When In6GaAs7 [R3m] is calculated with DFT-PBEsol, the shear modulus (Hill average) is 27.39 GPa, the Young's modulus (Hill average) is 70.80 GPa, the elastic constant C11 is 98.02 GPa, the elastic constant C12 is 38.61 GPa, the elastic constant C13 is 32.72 GPa and the elastic constant C33 is 107.2 GPa. When monoclinic Li2ZnBr3Cl [Cm] is calculated with PET-OMAD-S+D3(BJ) (machine-learned potential), the shear modulus (Hill average) is 7.51 GPa, the Young's modulus (Hill average) is 19.97 GPa, the highest zone-centre vibration of the computed cell is 385.9 cm⁻¹, the energy of mixing from Li2ZnBr4 and Li2ZnCl4 in the P-42m structure is 1.48 meV/atom, the Poisson's ratio (Hill average) is 0.329 and the longitudinal speed of sound in a polycrystal is 2.889 km/s.